InAlN2 (space group P3m1), +1.5% [0001] uniaxial strain, lateral dimensions fixed / DFT (r2SCAN) / mean nearest-neighbour (NN) spacing: 1.982 Å / d_min(In–first shell): 2.104 Å / first-shell In bond distance (max.): 2.216 Å
ZnTlAlSe2STe (space group P1) / DFT (r2SCAN) / hole effective mass (harmonic mean over directions): 0.321 m0 / highest Γ-point phonon frequency of the simulation cell: 410.3 cm⁻¹ / E_mix (ref. ZnTlAlSe3Te and ZnTlAlS3Te, both P1): -1.795 meV/atom
CsK2TlCl4 (space group P2/m), (001) in-plane biaxial strain of +1.6% / hybrid DFT (HSE06) / calculated lowest direct bandgap: 5.186 eV / elastic strain energy: 1.199 meV/atom / mean in-plane stress σ∥ (positive = tensile): 0.335 GPa
LaIrSiO (space group P4/nmm) / hybrid DFT (HSE06) / volume per atom: 16 A^3/atom
Cu2CdGeS3Te (space group Cm) / DFT (r2SCAN) / heat of formation: -0.4 eV per atom
La3Se2SF3 (space group R32) / hybrid DFT (HSE06) / calculated bandgap energy: 2.3 eV
rock-salt barium oxide (space group Fm-3m) / DFT (LDA) / volume per atom: 20 A^3/atom
antiperovskite Sr3SnO / DFT (PBEsol) / lowest optical-branch frequency at the BZ center (negative for an imaginary mode): 83.76 cm⁻¹
Na2ThSb2 (space group P-3m1) / DFT (PBEsol) (remark: without LO-TO splitting) / maximum zone-center phonon frequency (no LO-TO splitting): 177 cm⁻¹
VWPt6 (space group P-6m2) / DFT (PBEsol) / volume per atom: 15 A^3/atom
TiNbSi4C6 (space group Pmm2) / TPSS / DOS within ~0.4 eV of EF: 0.208 states/eV per atom
In2GaAlSb4 (space group I-42m) / PET-MAD-S 1.6 (machine-learned potential) / polycrystalline shear modulus in the Voigt-Reuss-Hill approximation: 23.18 GPa / VRH-averaged elastic modulus E: 59.36 GPa / elastic constant C11: 65.71 GPa / elastic constant C12: 34.65 GPa / elastic constant C13: 34.74 GPa / elastic constant C33: 65.46 GPa
barium platinate (space group Cmcm) / hybrid DFT (HSE06) / highest Γ-point phonon frequency of the simulation cell: 638.7 cm⁻¹
CaMg2Pd3 (space group P4/mmm) / DFT (LDA) (remark: doubtful) / DOS within ~0.2 eV of EF: 0.374 states/eV per atom
boron phosphide (space group P-6m2) / GW (G0W0 from HSE06) / calculated bandgap energy: 1.3 eV [experimental value: BP (zinc blende, F-43m): band gap 2.0 eV]
Ta2PtPd (space group Cmmm), (001) in-plane biaxial strain of +0.5% / HSEsol / calculated bandgap energy: 0.0 eV
VClBr3 (space group Pmn21), at 1 GPa / LDA+U / calculated bandgap energy: 0.0 eV
MnNiPdO6 (space group P312) / MGGAC / total magnetic moment per atom: 0.3 Bohr magnetons per atom
Zn3Al (space group I4/mmm) / HSEsol / lowest optical-branch frequency at the BZ center (negative for an imaginary mode): 115.5 cm⁻¹
Ti3ZnN2 (space group P63/mmc) / DFT (r2SCAN) / e-ph resistivity at 300 K (I ∥ ab): 48.86 μΩ-cm / phonon contribution to the c-axis resistivity at 300 K: 56.29 μΩ-cm / λ: 0.410 / mean free path of electrons at 300 K: 5.468 nm
barium yttrium oxide (space group Fd-3m) / hybrid DFT (HSE06) / hole effective mass (harmonic mean over directions): 1.332 m0
rock-salt LiBr (space group Fm-3m) / DFT (LDA) / polycrystalline shear modulus in the Voigt-Reuss-Hill approximation: 22.01 GPa / VRH-averaged elastic modulus E: 54.16 GPa / elastic constant C11: 62.58 GPa / elastic constant C12: 18.95 GPa / elastic constant C44: 22.14 GPa / highest Γ-point phonon frequency of the simulation cell: 223.6 cm⁻¹ [experimental value: shear modulus 15.06 GPa (rock salt, 295 K, Hill average of single-crystal elastic constants, ultrasonic pulse), Young's modulus 37.67 GPa (NaCl structure, polycrystal, 298 K, Voigt-Reuss-Hill average of single-crystal constants, from single-crystal elastic constants), C11 39.4 GPa (single crystal, 298 K), C12 18.8 GPa (single crystal, 298 K), C44 19.1 GPa (single crystal, 298 K)]
TiCo2Al3 (space group P4/mmm) / DFT (r2SCAN) / DOS within ~0.2 eV of EF: 0.479 states/eV per atom / Drude ħω_p (rms average over x, y and z): 3.690 eV / free-carrier plasma energy in the ab plane: 3.694 eV / bare c-axis plasma frequency ωp,c: 3.683 eV / orientation-averaged ρλ product: 15.09 10⁻¹⁶ Ω m² / in-plane ρλ product: 14.63 10⁻¹⁶ Ω m²
Zn2AgGa (space group P4/mmm) / PET-OMat-S (machine-learned potential) / lowest optical-branch frequency at the BZ center (negative for an imaginary mode): 45.00 cm⁻¹